First-principles data

α-quartz SiO2 (space group P3221), S on O's site next to Sn on Si's site, net spin 0 μB at charge 0 and 1 μB at charge -1 by DFT-r2SCAN => generalised configuration coordinate offset ΔQ between the 0 and -1 charge states 6.41 amu^½ Å, peak atomic displacement for the 0/-1 charge-state pair 0.77 angstrom
HfSiO4 (space group I41/amd), Ni on Hf's site, charge -2, spin 1, about C2v symmetry, nucleus: Si with 4 O at 1.61 to 1.63 Å, 2.71 Å from the atom with the most spin by DFT-HSE06 (remark: the isotropic part lacks core polarization) => ²⁹Si A-tensor principal component of least magnitude 0.45 MHz, intermediate-magnitude principal value of the ²⁹Si hyperfine tensor 2.13 MHz, ²⁹Si principal hyperfine coupling constant of largest magnitude 2.78 MHz